Simulation summary

Mo3VS7Se [P3m1] (-1.5% biaxial strain in the (0001) plane, other dimensions held) was studied in rev-vdW-DF2, where its density of electronic states g(E) within roughly 0.4 eV on either side of the Fermi level equals 0.202 states/eV per atom, its spin polarization P close to the Fermi level equals -10.03 %, its maximum local spin moment equals 0.593 μB, its E_strained − E_unstrained equals 6.995 meV/atom and its avg. in-plane stress (+ = tension) equals -4.100 GPa.
Measurements on unstrained MnNi3 (Pm-3m) find an ordered moment of 3.2 μB (for Mn, ordered alloy). L12 MnNi3 [Pm-3m, no. 221] (biaxial ε∥ = -1.5%, (001) plane) was studied in LDA, where its density of electronic states g(E) within roughly 0.2 eV on either side of the Fermi level equals 1.040 states/eV per atom, its average Fermi velocity equals 2.593 10⁵ m/s, its spin polarization P close to the Fermi level equals -2.47 % and its maximum local spin moment equals 3.387 μB.
Within PBEsol, ordered AgTa0.5Nb0.5O3 [R3, no. 146] (biaxial ε∥ = -1.5%, (0001) plane) is found to have an average volume per atom of 11.8 Å^3/atom.
Experimentally, SrO (Fm-3m) has a smallest direct gap of 5.79 eV (NaCl type, single crystal, 2 K, direct gap at X point). NaCl-type SrO was studied in PBE+D4, where its calculated direct gap Eg,dir equals 3.520 eV.